First-principles data

Calculations on silver-site niobium in CdAg2SiS4 [Pmn21, No. 31] (sublattice concentration 1/8) with DFT (r2SCAN) yield a cell parameter a of 7.596 angstrom, a b-axis length of 7.214 angstrom, a length of lattice vector c of 6.499 angstrom, a doped-site bond distance d_avg, averaged over the 4 nearest neighbours of 2.558 angstrom and a change in average atomic volume of 0.048 %.